[r2SCAN] half-Heusler PtTiGe [#216], Rh substitutional on Ge (Rh_Ge), substitution level 1/8: lattice parameter a = 5.960 Å, average distance from the dopant site to its 4 nearest neighbors = 2.652 Å, change in average atomic volume = 0.641 %